First-principles data

crystal; case; theory; remark; result
TiSi2(131) surface step SiBr2I(ad) → SiBrI(ad) + Br(ad) (Strukturbericht C54, Si/Ti-terminated, cell edges a < b < c); -; harmonic transition-state theory on rev-vdW-DF2; this method missed its lab check on barriers; "log10 of the forward rate constant in s⁻¹ (200 °C) 11.1; log10 of the forward rate constant in s⁻¹ (300 °C) 11.3; log10 of the forward rate constant in s⁻¹ (400 °C) 11.5"
the reaction SiClN(CH3)2* → SiN(CH3)2* + Cl* on Si-terminated MnP-type RhSi(011) (axes b < a < c); -; harmonic transition-state theory on r²SCAN+rVV10//rev-vdW-DF2; the same calculation in rev-vdW-DF2 missed its lab check on barriers; "log10 of the forward rate constant in s⁻¹ (200 °C) 4.9; log10 of the forward rate constant in s⁻¹ (300 °C) 6.2; log10 of the forward rate constant in s⁻¹ (400 °C) 7.2; log10 of the backward rate constant in s⁻¹ (300 °C, per site at unit coverages) 9.5"
reaction MoO(Cp)* → Mo(Cp)* + O* on Mo(321); -; harmonic transition-state theory on rev-vdW-DF2; "this method missed its lab check on barriers; an adsorbate's ring lies on the surface, and has nearly left its metal"; "log10 of the forward rate constant in s⁻¹ (200 °C) 8.6; log10 of the forward rate constant in s⁻¹ (300 °C) 9.3; log10 of the forward rate constant in s⁻¹ (400 °C) 9.9"
reaction TaH2(NH3)Cp2* → TaH(NH3)Cp2* + H* on N-terminated ε-TaN(10-11); -; harmonic transition-state theory on r²SCAN+rVV10//rev-vdW-DF2; "the same calculation in rev-vdW-DF2 missed its lab check on barriers; an adsorbate's ring lies on the surface, and has nearly left its metal"; "log10 of the forward rate constant in s⁻¹ (200 °C) 7.2; log10 of the forward rate constant in s⁻¹ (300 °C) 8.2; log10 of the forward rate constant in s⁻¹ (400 °C) 9.0; log10 of the backward rate constant in s⁻¹ (300 °C, per site at unit coverages) 2.9"
elementary reaction cyclo[C(CH2CH3)(SiI2)CHCHCHCH]_ads → cyclo[C(CH2CH3)(SiI)CHCHCHCH]_ads + I_ads over Ni/Si-terminated NiSi(010) (axis setting b < a < c); -; harmonic transition-state theory on r²SCAN+rVV10//rev-vdW-DF2; the same calculation in rev-vdW-DF2 missed its lab check on barriers; "log10 of the forward rate constant in s⁻¹ (200 °C) 9.2; log10 of the forward rate constant in s⁻¹ (300 °C) 9.7; log10 of the forward rate constant in s⁻¹ (400 °C) 10.2; log10 of the backward rate constant in s⁻¹ (300 °C, per site at unit coverages) 5.5"
reaction SiCl4* → SiCl3* + Cl* on Ni-terminated δ-Ni2Si(100) (axes b < a < c) precovered with 3.8 SiCl per nm²; surface cell area 1.05 nm²; harmonic transition-state theory on rev-vdW-DF2; "this method missed its lab check on clean surfaces' barriers; the saddle is mainly another motion than the bond's breaking"; "log10 of the forward rate constant in s⁻¹ (200 °C) 6.7; log10 of the forward rate constant in s⁻¹ (300 °C) 7.6; log10 of the forward rate constant in s⁻¹ (400 °C) 8.3; log10 of the backward rate constant in s⁻¹ (300 °C, per site at unit coverages) -0.9"
decomposition of surface-bound HCOOH to surface-bound CHOH and O on Ir(211) with 1.8 coadsorbed CH2CHCH2 per nm²; surface cell area 1.09 nm²; harmonic transition-state theory on RPBE//rev-vdW-DF2; -; "log10 of the forward rate constant in s⁻¹ (200 °C) 4.0; log10 of the forward rate constant in s⁻¹ (300 °C) 5.5; log10 of the forward rate constant in s⁻¹ (400 °C) 6.5; log10 of the backward rate constant in s⁻¹ (300 °C, per site at unit coverages) 0.5"
reaction Ti(CH3)(Cp)* → Ti(CH3)* + (Cp)* on Si/Ti-terminated Ti5Si3(0001); -; harmonic transition-state theory on rev-vdW-DF2; "this method missed its lab check on barriers; the program warned about an electronic state; the saddle has no imaginary mode on a rigid slab"; "log10 of the forward rate constant in s⁻¹ (200 °C) 5.8; log10 of the forward rate constant in s⁻¹ (300 °C) 7.1; log10 of the forward rate constant in s⁻¹ (400 °C) 8.0; log10 of the backward rate constant in s⁻¹ (300 °C, per site at unit coverages) 8.9"
the reaction SiCl2F2* → SiClF2* + Cl* on Si-terminated HfSi(210) (axes b < c < a); -; harmonic transition-state theory on r²SCAN+rVV10//rev-vdW-DF2; "the same calculation in rev-vdW-DF2 missed its lab check on barriers; DFT didn't follow the whole path"; "log10 of the forward rate constant in s⁻¹ (200 °C) 8.8; log10 of the forward rate constant in s⁻¹ (300 °C) 9.4; log10 of the forward rate constant in s⁻¹ (400 °C) 9.8; log10 of the backward rate constant in s⁻¹ (300 °C, per site at unit coverages) -5.5; log10 of the reaction probability per collision from the gas (300 °C) -2.0"
Cl transfer to the surface (SiCl4* → SiCl3* + Cl*) on the Si-terminated (112) slab of tetragonal MoSi2 with a preadsorbed Br layer of 6.5 atoms nm⁻²; surface cell area 1.24 nm²; harmonic transition-state theory on rev-vdW-DF2; "this method missed its lab check on clean surfaces' barriers; the surface itself rearranges; the layer has a lower arrangement that the search missed; the layer rearranges into a higher form than its reference, and a lower one may exist; may be too fast, as any rise to the separated fragments isn't counted"; "log10 of the forward rate constant in s⁻¹ (200 °C) -7.7; log10 of the forward rate constant in s⁻¹ (300 °C) -4.4; log10 of the forward rate constant in s⁻¹ (400 °C) -2.0"
SiHI(ads) → SiH(ads) + I(ads) on Si-terminated Mo5Si3(110); -; harmonic transition-state theory on RPBE//rev-vdW-DF2; -; "log10 of the forward rate constant in s⁻¹ (200 °C) 8.5; log10 of the forward rate constant in s⁻¹ (300 °C) 9.1; log10 of the forward rate constant in s⁻¹ (400 °C) 9.6; log10 of the backward rate constant in s⁻¹ (300 °C, per site at unit coverages) 5.1"
the reaction Ru(acac)2(CO)2* → Ru(acac)2(CO)* + CO* on Ru(10-15) precovered with 8.9 H per nm²; 1.69 nm² cell, acac: acetylacetonate; harmonic transition-state theory on RPBE//rev-vdW-DF2; "may be too fast, as any rise to the separated fragments isn't counted; the reactant is unbound in this method, so this means little"; "log10 of the forward rate constant in s⁻¹ (200 °C) 12.5; log10 of the forward rate constant in s⁻¹ (300 °C) 12.6; log10 of the forward rate constant in s⁻¹ (400 °C) 12.6"
the reaction AlH2(EtCp)* → AlH2* + (EtCp)* on Al-terminated NiAl(100); -; harmonic transition-state theory on optB88-vdW//rev-vdW-DF2; "the same calculation in rev-vdW-DF2 missed its lab check on barriers; an adsorbate's ring lies on the surface, and has nearly left its metal; the barrier may be far too high, as the top wasn't joined to the reactant; no saddle, as the path falls straight to the products"; "log10 of the forward rate constant in s⁻¹ (200 °C) 10.5; log10 of the forward rate constant in s⁻¹ (300 °C) 11.2; log10 of the forward rate constant in s⁻¹ (400 °C) 11.6"
reaction Si2H6* + F* → SiH3SiH2* + HF* on Ru/Si-terminated CsCl-type RuSi(110) precovered with 12.3 F per nm²; surface cell area 0.97 nm²; harmonic transition-state theory on r²SCAN+rVV10//rev-vdW-DF2; "the same calculation in rev-vdW-DF2 missed its lab check on clean surfaces' barriers; the surface itself rearranges; the layer rearranges into a lower form than its reference; an adsorbed state may be short-lived; it may split as it lands; the layer has a lower arrangement that the search missed; may include a further rebuilding of the surface; only an estimate, as no saddle converged"; "log10 of the forward rate constant in s⁻¹ (200 °C, per site at unit coverages) -0.1; log10 of the forward rate constant in s⁻¹ (300 °C, per site at unit coverages) 1.6; log10 of the forward rate constant in s⁻¹ (400 °C, per site at unit coverages) 2.9"
RuH2(PF3)2(ads) → RuH(PF3)2(ads) + H(ads) on RuAl(110) with mixed Al/Ru termination; -; harmonic transition-state theory on RPBE//rev-vdW-DF2; "a bond is so stretched that an adsorbate may be little more than its pieces; a ligand is bound by another atom than usual"; "log10 of the forward rate constant in s⁻¹ (200 °C) 10.9; log10 of the forward rate constant in s⁻¹ (300 °C) 11.2; log10 of the forward rate constant in s⁻¹ (400 °C) 11.5"
isomerization of the cyclic adsorbate cyclo[C(O)CCHCHCHCCHCH]* to ring-opened CHCHCCHCHCHCCO* on Rh(100); -; harmonic transition-state theory on rev-vdW-DF2; this method missed its lab check on barriers; "log10 of the forward rate constant in s⁻¹ (200 °C) 5.3; log10 of the forward rate constant in s⁻¹ (300 °C) 6.7; log10 of the forward rate constant in s⁻¹ (400 °C) 7.7; log10 of the backward rate constant in s⁻¹ (300 °C) -4.3"
scission of Al(C2H5)2Cl* into Al(C2H5)Cl* and C2H5* on Al-terminated ZrAl3 (110) in the D0₂₃ (ZrAl3-type) structure; -; harmonic transition-state theory on r²SCAN+rVV10//rev-vdW-DF2; "the same calculation in rev-vdW-DF2 missed its lab check on barriers; no saddle was found on the path"; "log10 of the forward rate constant in s⁻¹ (200 °C) 13.0; log10 of the forward rate constant in s⁻¹ (300 °C) 13.0; log10 of the forward rate constant in s⁻¹ (400 °C) 13.1; log10 of the backward rate constant in s⁻¹ (300 °C, per site at unit coverages) 12.1; log10 of the reaction probability per collision from the gas (300 °C) 0.0"
reaction Cu(dmap)* + H* → Cu* + Hdmap* on Al/Cu-terminated θ-CuAl2(101); Hdmap: 1-dimethylamino-2-propanol, dmap: 1-dimethylamino-2-propoxide; harmonic transition-state theory on r²SCAN+rVV10//rev-vdW-DF2; "the same calculation in rev-vdW-DF2 missed its lab check on barriers; the surface itself rearranges; only an estimate, as no saddle converged"; "log10 of the forward rate constant in s⁻¹ (200 °C, per site at unit coverages) -3.7; log10 of the forward rate constant in s⁻¹ (300 °C, per site at unit coverages) -0.6; log10 of the forward rate constant in s⁻¹ (400 °C, per site at unit coverages) 1.5; log10 of the backward rate constant in s⁻¹ (300 °C, per site at unit coverages) 8.9"
the reaction Si3H8* → SiH3SiHSiH3* + H* on Si-terminated IrSi(011) (axes b < a < c) precovered with 4.4 PF3 per nm²; 1.57 nm² cell; harmonic transition-state theory on rev-vdW-DF2; this method missed its lab check on clean surfaces' barriers; "log10 of the forward rate constant in s⁻¹ (200 °C) -2.6; log10 of the forward rate constant in s⁻¹ (300 °C) -0.4; log10 of the forward rate constant in s⁻¹ (400 °C) 1.1; log10 of the reaction probability per collision from the gas (300 °C, if the layer doesn't block it) -14.0"
reaction Co(CH3CH(CH2)NC(CH3)NCH(CH3)CH3)(iPr-amd)* → Co(iPr-amd)* + CH3CH(CH2)NC(CH3)NCH(CH3)CH3* on Co(0001); iPr-amd: N,N'-diisopropylacetamidinate; harmonic transition-state theory on r²SCAN+rVV10//rev-vdW-DF2; "the same calculation in rev-vdW-DF2 missed its lab check on barriers; its magnetic state may differ from rev-vdW-DF2's; the barrier may be far too high, as the path may not begin at the reactant's lowest pose"; "log10 of the forward rate constant in s⁻¹ (200 °C) 8.7; log10 of the forward rate constant in s⁻¹ (300 °C) 9.7; log10 of the forward rate constant in s⁻¹ (400 °C) 10.4"
the reaction Pt(CH3)(cod)* → Pt(cod)* + CH3* on Pt(111); cod: 1,5-cyclooctadiene; harmonic transition-state theory on optB88-vdW//rev-vdW-DF2; the same calculation in rev-vdW-DF2 missed its lab check on barriers; "log10 of the forward rate constant in s⁻¹ (200 °C) 8.4; log10 of the forward rate constant in s⁻¹ (300 °C) 9.3; log10 of the forward rate constant in s⁻¹ (400 °C) 9.9; log10 of the backward rate constant in s⁻¹ (300 °C, per site at unit coverages) 0.7"
H2O(ads) → OH(ads) + H(ads) on Al-terminated Ni2Al3(10-11); -; harmonic transition-state theory on RPBE//rev-vdW-DF2; -; "log10 of the forward rate constant in s⁻¹ (200 °C) 10.7; log10 of the forward rate constant in s⁻¹ (300 °C) 10.9; log10 of the forward rate constant in s⁻¹ (400 °C) 11.1; log10 of the backward rate constant in s⁻¹ (300 °C, per site at unit coverages) -2.0; log10 of the reaction probability per collision from the gas (300 °C) -1.0"
Ti(CH3)Cl3* → Ti(CH3)Cl2* + Cl* over Al-terminated Al3Ti(110) in the presence of 7.1 CH3 per nm²; surface cell area 1.4 nm²; harmonic transition-state theory on optB88-vdW//rev-vdW-DF2; "the same calculation in rev-vdW-DF2 missed its lab check on clean surfaces' barriers; an adsorbed state may be short-lived; the layer has a lower arrangement that the search missed; the surface itself rearranges; the layer rearranges into a higher form than its reference, and a lower one may exist; the search may have missed a lower arrangement of the layer; the layer is metastable; a lower path may have been missed; only an estimate, as no saddle converged; may be too fast, as any rise to the separated fragments isn't counted"; "log10 of the forward rate constant in s⁻¹ (200 °C) -6.9; log10 of the forward rate constant in s⁻¹ (300 °C) -3.7; log10 of the forward rate constant in s⁻¹ (400 °C) -1.5"